Calculated properties

RPBE at r2SCAN's lattice predicts that B$_{\mathrm{Be}}$ in wurtzite BeO (space group P6$_{3}$mc) (charge +1, C3v symmetry, atom: the defect's B, with 4 O as neighbours) has a largest wavenumber from the one-atom partial Hessian (rest of the lattice frozen) of 831 cm^-1. r2SCAN gives Si$_{\mathrm{Al}}$-Vac$_{\mathrm{Al}}$ in θ-Al$_{2}$O$_{3}$ (space group C2/m) (charge -2, C2h symmetry, atom: the defect's Si, with 6 O as neighbours) a largest wavenumber from the one-atom partial Hessian (rest of the lattice frozen) of 646 cm^-1, an Einstein wavenumber along the intermediate principal axis (all other atoms fixed) of 489 cm^-1 and an Einstein wavenumber along the softest principal axis (all other atoms fixed) of 423 cm^-1. HSE06 at r2SCAN's lattice gives N$_{\mathrm{C}}$-Vac$_{\mathrm{C}}$ in 3C-SiC (space group F$\bar{4}$3m) (3C polytype, charge -1, Cs symmetry, atom: the defect's N, with 3 Si as neighbours) a largest wavenumber from the one-atom partial Hessian (rest of the lattice frozen) of 722 cm^-1. RPBE at r2SCAN's lattice predicts that C$_{\mathrm{N}}$-Vac$_{\mathrm{B}}$ in cubic BN (space group F$\bar{4}$3m) (charge 0, C3v symmetry, atom: the defect's C, with 3 B as neighbours) has a largest wavenumber from the one-atom partial Hessian (rest of the lattice frozen) of 967 cm^-1. r2SCAN predicts that Ag$_{\mathrm{Zn}}$-N$_{\mathrm{O}}$ in zincite (ZnO) (charge +2, C1 but nearly Cs symmetry, atom: the defect's N, with 1 O, 1 Zn and 1 Ag as neighbours) has a largest wavenumber from the one-atom partial Hessian (rest of the lattice frozen) of 993 cm^-1, an Einstein wavenumber along the intermediate principal axis (all other atoms fixed) of 482 cm^-1 and an Einstein wavenumber along the softest principal axis (all other atoms fixed) of 186 cm^-1. r2SCAN predicts that Al$_{\mathrm{Sc}}$-Vac$_{\mathrm{O}}$ in cubic Sc$_{2}$O$_{3}$ (charge +1, C1 symmetry, atom: the defect's Al, with 5 O as neighbours) has a largest wavenumber from the one-atom partial Hessian (rest of the lattice frozen) of 429 cm^-1, an Einstein wavenumber along the intermediate principal axis (all other atoms fixed) of 403 cm^-1 and an Einstein wavenumber along the softest principal axis (all other atoms fixed) of 352 cm^-1. r2SCAN predicts that O$_{\mathrm{C}}$-O$_{\mathrm{C}}$ in cubic diamond (C) (charge -1, Cs but nearly C2h symmetry, atom: the defect's O with the longer distance to its nearest C, with 2 C as neighbours) has a largest wavenumber from the one-atom partial Hessian (rest of the lattice frozen) of 910 cm^-1, an Einstein wavenumber along the intermediate principal axis (all other atoms fixed) of 773 cm^-1 and an Einstein wavenumber along the softest principal axis (all other atoms fixed) of 421 cm^-1. RPBE at r2SCAN's lattice gives N$_{\mathrm{O}}$-Vac$_{\mathrm{O}}$ in A-La$_{2}$O$_{3}$ (charge -1, at a 4-fold site of O and a 6-fold site of O, Cs symmetry, atom: the defect's N, with 4 La as neighbours) a largest wavenumber from the one-atom partial Hessian (rest of the lattice frozen) of 479 cm^-1.